Computed values

Compound & Symmetry & Case & Method & Remark & Result \\
\hline
IrPt3GeSi3 & Pm & Ga substituting for Pt (next to 1 Ge, 2 Ir, 2 Pt and 5 Si), 16.7% Ga & DFT (PBE) & - & average DOS within approximately ±0.4 eV of the Fermi level 0.290 states/eV per atom \\
Br1 Cd1 S2 Sb1 & No. 12 & (010) surface, 7.8 Å film & WC & - & calculated smallest valence-to-conduction band gap at the same k-point 1.844 eV \\
W3MoGeSi7 & I4mm & neutral Ge-on-W antisite (next to 2 Ge and 8 Si), 24-atom cell, from the pure elements & DFT (PBEsol) & doubtful: it includes the strain energy of another functional's geometry & formation enthalpy 4.79 eV \\
Ba1 Cd1 Fe2 O6 Sr2 & No. 8 & - & r2SCAN meta-GGA & doubtful: it includes the strain energy of another functional's geometry & formation energy referenced to the C2/m phases of Sr3CdFe2O6 and Ba3CdFe2O6 11.20 meV atom⁻¹ \\